DFT results

compound  space group  theory  nearest neighbours (Co–P) [Å]  nearest neighbours (W–Co) [Å]
W2Co3P  P63/mmc  r2SCAN meta-GGA  2.27  2.65